formula; symmetry; functional; result
CoZn3; I4/mmm; DFT-r2SCAN; "volumetric mass density 8.33 g/cm³; E_hull (compound itself excluded from the hull) 34 meV/atom; cohesive energy 2.32 eV atom⁻¹; total DOS at the Fermi energy 0.13 per eV per atom"
Pt2B; P63/mmc; DFT-r2SCAN; "volumetric mass density 17.36 g/cm³; E_hull (compound itself excluded from the hull) 91 meV/atom; cohesive energy 6.04 eV atom⁻¹; total DOS at the Fermi energy 0.60 per eV per atom"
MoSi2-type OsAl2; -; DFT-r2SCAN; "volumetric mass density 9.79 g/cm³; E_hull (compound itself excluded from the hull) -87 meV/atom; cohesive energy 5.73 eV atom⁻¹"
HfZr; Pmma; DFT-r2SCAN; "volumetric mass density 9.77 g/cm³; E_hull (compound itself excluded from the hull) 32 meV/atom; cohesive energy 6.02 eV atom⁻¹; total DOS at the Fermi energy 0.66 per eV per atom"